First-principles data

According to r2SCAN, La3Hf4N3 [R-3m] has an average volume per atom of 20 Å³/atom.
According to r2SCAN, K₄PbO₃(O₂) [No. 2] has an average volume per atom of 20 Å³/atom.
At the r2SCAN+U+rVV10 level, Mn2Sn2O5 [P-1] shows an average volume per atom of 14 Å³/atom.
According to r2SCAN+rVV10, VPdCuP2 [P21/m] has an average volume per atom of 14 Å³/atom.